- ZnO, Cu_Zn–F_O pair, charge +1, spin 1/2, about Cs symmetry, nucleus: F with 3 Zn at 2.10 to 2.12 Å, part of the defect, 2.48 Å from the atom with the most spin: HSE06 hybrid DFT (remark: in a test radical the isotropic part was over 25% off the all-electron value) isotropic part of the fluorine-19 hyperfine coupling -14.2 MHz, b(¹⁹F) in A∥ = a + 2b 2.98 MHz
- monoclinic HfO2, Al_Hf–F_O pair, charge +1, spin 1/2, on the O site with 3 Hf at a mean 2.08 Å, about C1 symmetry, nucleus: F with 2 Hf at 2.21 Å and 1 Al at 2.35 Å, part of the defect, 2.63 Å from the atom with the most spin: DD-PBE0 on HSE06 geometries (remark: a lower, rearranged state exists) isotropic part of the fluorine-19 hyperfine coupling -0.96 MHz, b(¹⁹F) in A∥ = a + 2b 10.0 MHz, Voronoi spin population of the atom 0.003 electrons
- GaN, F_N–V_Ga pair, charge +2, spin 3/2, about Cs symmetry, nucleus: F with 3 Ga at 2.09 to 2.14 Å, part of the defect, 3.56 Å from the atom with the most spin: PBEsol on HSE06 geometries (remark: a state with opposed spins is lower; the ground state is unsure; in a test radical the isotropic part was over 25% off the all-electron value) isotropic part of the fluorine-19 hyperfine coupling -3.56 MHz, b(¹⁹F) in A∥ = a + 2b 2.16 MHz
- InGaZnO4 (P2/m), F_O–F_i pair, Ga and Zn ordered in rows, charge +1, spin 1/2, on the O site with 2 Ga and 2 Zn at a mean 1.99 Å, about C1 symmetry, nucleus: F with 1 Ga at 1.83 Å, part of the defect, 4.05 Å from the atom with the most spin: r2SCAN on HSE06 geometries (remark: in a test radical the isotropic part was over 25% off the all-electron value) isotropic part of the fluorine-19 hyperfine coupling -1.01 MHz, b(¹⁹F) in A∥ = a + 2b 1.73 MHz
- bixbyite In2O3 (Ia-3), interstitial F next to interstitial H, charge +1, spin 1/2, about C1 symmetry, nucleus: F with 3 In at 2.14 to 2.40 Å and 1 O at 2.43 Å, part of the defect, 4.72 Å from the atom with the most spin: PBEsol on HSE06 geometries (remark: the defect's images may have set the spin's place; in a test radical the isotropic part was over 25% off the all-electron value) isotropic part of the fluorine-19 hyperfine coupling -1.43 MHz, b(¹⁹F) in A∥ = a + 2b 48.3 MHz
- alpha-quartz SiO2 (P3221), B on Si's site next to F on O's site, charge -1, spin 1/2, about C1 symmetry, nucleus: F with 1 B at 1.48 Å, part of the defect, 2.1 Å from the atom with the most spin: HSE06 hybrid DFT (remark: this charge is never the stable one; in a test radical the isotropic part was over 25% off the all-electron value) isotropic part of the fluorine-19 hyperfine coupling 1029 MHz, b(¹⁹F) in A∥ = a + 2b 120 MHz
- Si, Au_Si–F_i pair, charge +1, spin 1/2, about Cs symmetry, nucleus: F with 1 Si at 1.62 Å, part of the defect, 3.19 Å from the atom with the most spin: r2SCAN on HSE06 geometries (remark: rough, as it's sensitive to the k-mesh; in a test radical the isotropic part was over 25% off the all-electron value) isotropic part of the fluorine-19 hyperfine coupling 0.41 MHz, b(¹⁹F) in A∥ = a + 2b 5.08 MHz
- 4H-SiC (P6_3mc), F_i–F_i pair, 4H polytype, charge -1, spin 1/2, about Cs symmetry, nucleus: F with 1 Si at 1.70 Å, part of the defect, 2.21 Å from the atom with the most spin, mean of 2 alike: DD-PBE0 on HSE06 geometries (remark: this charge is never the stable one) isotropic part of the fluorine-19 hyperfine coupling 308 MHz, b(¹⁹F) in A∥ = a + 2b 73.2 MHz, Voronoi spin population of the atom 0.045 electrons